Crystal  Symmetry  Method  Result
rhombohedral KSnBr3 (potassium tin tribromide)  R3c  r2SCAN  ε_∞ (r2SCAN) 4.11
monoclinic Fe2O7Sr4  C2/m  r²SCAN+U  ρ 5.12 g cm⁻³